At the r2SCAN+rVV10 level, BiSe2(001) surface (C2/m) (remark: from the mean of two unlike faces) shows a semilocal electron affinity of 3.96 eV and a semilocal ionisation energy of 4.81 eV.
At the r2SCAN+rVV10 level, the (0001) surface of Bi3AsTe6 (R3m) shows a semilocal electron affinity of 4.61 eV and a semilocal ionisation energy of 5.08 eV.
At the r2SCAN+rVV10 level, SrBe(PO4)F(10-2) surface (P2_1/c) shows a semilocal electron affinity of 0.45 eV and a semilocal ionisation energy of 7.23 eV.
According to r2SCAN+rVV10, alpha-KNO3(100) surface (Pnma) (remark: about 0.5 eV less on a face of like energy) has a semilocal electron affinity of 3.18 eV and a semilocal ionisation energy of 6.63 eV.
At the r2SCAN+rVV10 level, BaCdPF(102) surface (P4/nmm) shows a semilocal electron affinity of 2.30 eV and a semilocal ionisation energy of 3.73 eV.
At the DFT (r2SCAN) level, BaNb2O6(001) surface (Pbam) (remark: about 0.7 eV more on a face of like energy) shows a semilocal electron affinity of 2.63 eV and a semilocal ionisation energy of 5.77 eV.
At the r2SCAN+rVV10 level, the (111) surface of Pr3Si6N11 (P4bm) (remark: from the mean of two faces 1.3 eV apart; 4f levels left out) shows a semilocal electron affinity of 1.84 eV and a semilocal ionisation energy of 5.16 eV.
According to r2SCAN+rVV10, α-La2W2O9(100) surface (remark: about 0.8 eV more on a face of like energy) has a semilocal electron affinity of 3.23 eV and a semilocal ionisation energy of 6.66 eV.
At the r2SCAN+rVV10 level, the (001) surface of Ba3Sc2O6 (I4/mmm) shows a semilocal electron affinity of 1.74 eV and a semilocal ionisation energy of 4.08 eV.
At the r2SCAN+rVV10 level, the (010) surface of MgZn2Te3 (Cc) shows a semilocal electron affinity of 3.47 eV and a semilocal ionisation energy of 5.65 eV.
At the r2SCAN+rVV10 level, Ga4SnSb2Te(110) surface (I-42m) shows a semilocal electron affinity of 4.18 eV and a semilocal ionisation energy of 4.64 eV.
At the r2SCAN+rVV10 level, InGeTe3(0001) surface (P-31m) shows a semilocal electron affinity of 4.71 eV and a semilocal ionisation energy of 5.44 eV.
According to r2SCAN+rVV10, Sc4Zr3O12(112) surface (P-1) has a semilocal electron affinity of 2.37 eV and a semilocal ionisation energy of 7.00 eV.
According to r2SCAN+rVV10, the (100) surface of Tl2NbOF5 (I4mm) (remark: the crystal distorts in a learned potential) has a semilocal electron affinity of 3.20 eV and a semilocal ionisation energy of 7.97 eV.
According to r2SCAN+rVV10, CaIrO3-type Al2O3(011) surface (remark: about 1.9 eV less on a face of like energy; a learned potential puts a cut that couldn't be used 0.32 J/m² lower; the crystal distorts in a learned potential) has a semilocal electron affinity of 3.01 eV and a semilocal ionisation energy of 8.60 eV. Experimentally, Al2O3 (phase not stated) has an electron affinity of 1.35 eV.
At the DFT (r2SCAN) level, SrLa2O4(001) surface (Pnma) shows a semilocal electron affinity of 1.63 eV and a semilocal ionisation energy of 5.34 eV.
At the r2SCAN+rVV10 level, FeSb3O7(110) surface (C222_1) (remark: a learned potential puts a cut that couldn't be used 0.07 J/m² lower; the crystal distorts in a learned potential) shows a semilocal electron affinity of 4.76 eV and a semilocal ionisation energy of 4.91 eV.
At the r2SCAN+rVV10 level, Bi6SeO12(11-20) surface (R-3) shows a semilocal electron affinity of 2.68 eV and a semilocal ionisation energy of 4.90 eV.
According to r2SCAN+rVV10, SrV2O5(021) surface (Pmmn) (remark: about 1.3 eV less on a face of like energy) has a semilocal electron affinity of 4.07 eV and a semilocal ionisation energy of 5.17 eV.
According to r2SCAN+rVV10, inverse trirutile Cr2WO6(110) surface (P4_2/mnm) has a semilocal electron affinity of 5.55 eV and a semilocal ionisation energy of 6.72 eV.
At the DFT (r2SCAN) level, Ca3Al3N5(10-1) surface (P-1) shows a semilocal electron affinity of 0.15 eV.
According to r2SCAN+rVV10, Ga3AlO6(0001) surface (R-3) has a semilocal electron affinity of 2.69 eV and a semilocal ionisation energy of 6.93 eV.
At the DFT (r2SCAN) level, Y7ScO12(011) surface (C2/c) shows a semilocal electron affinity of 1.62 eV and a semilocal ionisation energy of 6.16 eV.
According to r2SCAN+rVV10, CaInBr3(010) surface (Cmcm) has a semilocal electron affinity of 2.54 eV and a semilocal ionisation energy of 5.82 eV.